We ran r²SCAN+rVV10 on Ga₂SiTe (space group I-42d, no. 122) and found that its valence-band separation E_v1 − E_v2 is 0.00 eV.
We ran r²SCAN+rVV10 on KTmCdBr₆ (space group P-31c, no. 163) and found that its valence-band separation E_v1 − E_v2 is 0.00 eV.
When Cu₂Ge₃Te₄ (space group C2/m, no. 12) is calculated with r²SCAN+rVV10, the valence-band separation E_v1 − E_v2 is 0.16 eV.
When TlInCr2O8·2H2O (space group C2/m) is calculated with DFT-r2SCAN, the valence-band separation E_v1 − E_v2 is 0.59 eV.